With PBEsol, we obtain for orthorhombic BaTiO3 ((100) in-plane biaxial strain of -2%) a theoretical band gap of 1.88 eV. Experimentally, BaTiO3 (P4mm) has a band gap of 3.1 eV (undoped, approximate). Calculations on WO2S (#123) with r²SCAN yield a theoretical band gap of 0.00 eV.